crystal, symmetry, case, functional, result
(110) GaLuN₂ surface, Pna2₁, -, r2SCAN meta-GGA, γ_surf 1.52 J m⁻²
TiVIr2, Cmcm, neutral V vacancy, r2SCAN meta-GGA, change in total cell magnetization due to one vacancy 0.63 μB